DFT results

- Na4Zn3S5 (Pnma): HSE06 calculated E_g 3.2 eV
- CaCdSn (#189): rev-vdW-DF2 average volume per atom 26 Å³/atom
- AlO3Si (#162): Boltzmann equation in r2SCAN fractional contribution of intermode tunnelling to κ_ph at T = 300 K from the phonon Boltzmann equation in r2SCAN 1.02 %, ratio of the largest to the smallest principal lattice thermal conductivity at 300 K calculated with r2SCAN 1.5, lowest directional κ_L at 300 K (r2SCAN) 45.59 W m⁻¹ K⁻¹, mean relative phonon linewidth at 300 K (r2SCAN) 0.5 %, mean κ_lat at T = 300 K obtained by solving the phonon Boltzmann equation with r2SCAN force constants 60.93 W m⁻¹ K⁻¹
- CdHg2STe2 (#44): HSE06 calculated smallest direct gap 0.34 eV